We ran hybrid DFT (HSE06) on AgCd2AlSe4 in I-42m and found that its electronic permittivity is 5.94, its refractive index is 2.44, its birefringence is 0.031, its reflectance below the gap is 0.175 and its electronic polarisability is 31.2 Å³ per formula unit.
We ran r²SCAN + SOC on electrons in Mg2PdO4 in Imma (remark: The undoped crystal's own electrons and holes change the coefficient by 10 μV/K or more up to 10¹⁸ per cm³ at 900 K, and the second set's often at heavier doping and lower temperature too. Those values hang on the gap, and on giving electrons and holes the same relaxation time. r2SCAN usually makes a gap too narrow. HSE06 gives these bands a gap of 2.47 eV) and found that its Seebeck coefficient at 300 K (doping 1e+18 per cm³) is -579 μV/K, its Seebeck coefficient at 300 K (doping 1e+19 per cm³) is -382 μV/K, its Seebeck coefficient at 300 K (doping 1e+20 per cm³) is -198 μV/K and its Seebeck coefficient at 300 K (doping 1e+21 per cm³) is -68 μV/K.
When Ba2TiS4 in Pnma is calculated with r²SCAN+rVV10, the energy of formation is -2.14 eV per atom.
When h-indium manganite in P63cm (at 300 K) is calculated with r²SCAN+U, the cubic forces at classical thermal displacements percent of harmonic is 16, the four phonon percent of heat carrying phonons scattering is 9 and the tunnelling percent of conductivity is 12.